First-principles data

compound	space group	case	functional	slab thickness between the outermost non-H nuclei [angstrom]	minimum pair distance r_min (H atoms omitted) [angstrom]
(11-20)-oriented SiSn surface	No. 186	slab thickness 4.2 Å, H-passivated	r²SCAN	2.074	2.578